Formula, Symmetry, Theory, Remark, Result, expt.
"ZnO (0001)B/HfSe2 (0001) stack, lattice match 2", -, r2SCAN+rVV10 with HSE06 band edges, -, valence offset (film less substrate) -0.172 eV; conduction offset (film less substrate) 1.35 eV, -
V (110) on baddeleyite-structured ZrO2 (−111), -, r2SCAN+rVV10, -, spacing 1.28 Å, -
cubic ZnS, -, G0W0 with the Wannier-Mott model (from r2SCAN), with the binding by the Wannier-Mott model, calculated optical gap by G0W0 and the Bethe-Salpeter equation 3.68 eV; energy of the lowest direct exciton by G0W0 and the Bethe-Salpeter equation 3.68 eV, "band gap = 3.67 eV (zinc-blende, 298 K, direct, optical absorption)"
Fm-3m Pd(111) on F-43m CdS(111)A, -, r2SCAN+rVV10, -, shortest distance across 2.20 Å; interface dipole -0.203 eV, -
CaS (100)/hexagonal MoS2 (0001) stack, -, r2SCAN+rVV10 with HSE06 band edges, -, valence offset (film less substrate) 0.196 eV; conduction offset (film less substrate) 2.15 eV, -
PrNi2Ge2, I4/mmm, DFT (r2SCAN), -, energy given off on taking up solid Mg 0.17 eV per Mg atom; mass that the first step takes up as Mg 14.1 %, -
WB2 (0001) contact on RuTe2 (111), -, r2SCAN+rVV10 with HSE06 band edges, this method failed a lab check: a barrier's change between two metals on one substrate, electron barrier -0.402 eV; hole barrier 1.10 eV, -
CsOCN, Ima2, DFT (r2SCAN), -, bulk modulus 19 GPa, -
P4/nmm ThOTe(001) on P42/mnm SnO2(110), -, r2SCAN+rVV10 with HSE06 band edges, -, valence offset (film less substrate) 2.86 eV; conduction offset (film less substrate) 0.551 eV, -
Cu3NbS4 (110)/CuGaSe2 (110) stack, -, r2SCAN+rVV10 with HSE06 band edges, -, valence offset (film less substrate) -0.328 eV; conduction offset (film less substrate) 0.887 eV, -
"Mg (0001)/monoclinic MoO2 (100) junction, lattice match 4", -, r2SCAN+rVV10, -, work of separation 1.75 J/m²; shortest distance across 1.95 Å; contact potential -0.465 eV, -
"InSe (0001) [P-6m2]/Si (111) stack, lattice match 2", -, r2SCAN+rVV10 with HSE06 band edges, -, valence offset (film less substrate) 0.540 eV; conduction offset (film less substrate) 0.526 eV, -
Al (111)/Sr4As2O (101) junction, -, r2SCAN+rVV10, -, shortest distance across 2.50 Å; interface dipole 1.96 eV, -
"junction between β-Ga1.75In0.25O3 and β-Al0.5In0.25Ga1.25O3, pseudomorphic on β-Ga2O3(010)", -, a dielectric-dependent hybrid with spin–orbit coupling, this method failed a lab check: barrier for holes, hole barrier from the first layer into the second -0.123 eV, -
"YB2 (10-10)/HfC (100) junction, lattice match 2", -, r2SCAN+rVV10, -, work of separation 4.79 J/m²; shortest distance across 1.54 Å; contact potential 0.701 eV, -
Pnma NiGe(001) on I41/a CaWO4(001), -, r2SCAN+rVV10, -, shortest distance across 2.14 Å; interface dipole 0.791 eV, -